[r²SCAN+rVV10] CoAuTe4 (space group P2/m): field gradient Vzz (Au) = 24.7 ×10²¹ V/m², field gradient's asymmetry (Au) = 0.32
[r²SCAN+rVV10] FrHgSbTe3 (space group P21/m): field gradient Vzz (Hg) = -6.64 ×10²¹ V/m², field gradient's asymmetry (Hg) = 0.54, quadrupole coupling size (Hg) = 62.1 MHz, highest NQR line (Hg) = 32.5 MHz